At the HSE06+D3 level, Ba₂CaC₆O₆N₆ in R3̄, no. 148 shows a calculated smallest direct gap of 6.11 eV, a ρ of 3.72 g/cm³ and a decomposition energy (negative if stable) of -24 meV/atom. According to DFT-HSE06, AlGeTe₃ in P3̄1m, no. 162 has a calculated smallest direct gap of 1.79 eV. At the DFT-HSE06 level, SrCa₃O₄ in Pm3̄m, no. 221 shows a calculated smallest direct gap of 5.02 eV, a ρ of 3.83 g/cm³ and a decomposition energy (negative if stable) of 41 meV/atom. According to HSE06+D3, Sn₂WO₅ in P2₁/c, no. 14 has a calculated smallest direct gap of 2.96 eV, a ρ of 6.41 g/cm³ and a decomposition energy (negative if stable) of 51 meV/atom. According to r²SCANh, Cd₂Zn₂Te₃Se in C2, no. 5 has a calculated smallest direct gap of 1.83 eV, a calculated E_gap with SO coupling of 1.60 eV, a ρ of 5.66 g/cm³ and a decomposition energy (negative if stable) of 27 meV/atom. According to DFT-HSE06, TlAc3O6 in Cmc21 has a calculated smallest direct gap of 3.21 eV, a ρ of 8.94 g/cm³ and a decomposition energy (negative if stable) of -29 meV/atom. According to DFT-HSE06, Pr₂O₂Se in P3̄m1, no. 164 (remark: 4f levels left out) has a calculated smallest direct gap of 3.67 eV and a calculated E_gap with SO coupling of 3.00 eV. At the DFT-r2SCAN level, MgHgTe₂ in R3m, no. 160 shows a calculated smallest direct gap of 0.61 eV.